{"formula": "Sc₂Se₂Te", "sg": "R3m", "xc": "PBE+D3(BJ)", "formation energy from the elements [eV atom⁻¹]": -1.5}
{"formula": "ZnGeN₂", "sg": "R3m", "case": "uniaxial [0001] strain of +2%", "xc": "DFT-PBE", "E_strained − E_unstrained [meV/atom]": 3.437, "applied uniaxial stress (σ > 0 for tension) [GPa]": 5.031}